Within PET-OMat-S (machine-learned potential), Ba₂MgAu₆Al [R3̄m] (remark: without LO-TO splitting) is found to have an ω_max(Γ) of 343 cm⁻¹.
Within MACE-MPA-0 (machine-learned potential), BaPt2As2 [I4/mmm] (remark: without LO-TO splitting) is found to have an ω_max(Γ) of 199 cm⁻¹.
Co₂Ni₃Al₂ [C2/m] was studied in PET-OMat-S (machine-learned potential) (remark: without LO-TO splitting), where its ω_max(Γ) equals 348 cm⁻¹.
Within DFT (PBEsol), BaAlSnH [P3m1] (remark: without LO-TO splitting) is found to have an ω_max(Γ) of 1261 cm⁻¹.
Within DFT-LDA, Ge3Te4 [R-3m] (remark: without LO-TO splitting) is found to have an ω_max(Γ) of 202 cm⁻¹.
Within PET-OMat-S (machine-learned potential), Mg₃VRh₄ [R3̄m] (remark: without LO-TO splitting) is found to have an ω_max(Γ) of 326 cm⁻¹.
Co₇Cu [Imm2] was studied in EAM (force field) (remark: without LO-TO splitting), where its ω_max(Γ) equals 316 cm⁻¹.
LiFePb₂O₆ [C2/c] was studied in PET-OMat-S (machine-learned potential) (remark: not the ground state; without LO-TO splitting), where its ω_max(Γ) equals 559 cm⁻¹.
BaScAuS₃ [Cmcm] was studied in DFT (PBEsol) (remark: without LO-TO splitting), where its ω_max(Γ) equals 325 cm⁻¹.
Within PET-OMAD-S (machine-learned potential), CaAg₂TeSe₄ [Imma] (remark: without LO-TO splitting) is found to have an ω_max(Γ) of 218 cm⁻¹.
Within DFT (PBEsol), TiNi₄P₂ [P4₂/mnm] (remark: without LO-TO splitting) is found to have an ω_max(Γ) of 435 cm⁻¹.
Within DFT (PBEsol), ScAlGe [P4/nmm] (remark: without LO-TO splitting) is found to have an ω_max(Γ) of 316 cm⁻¹.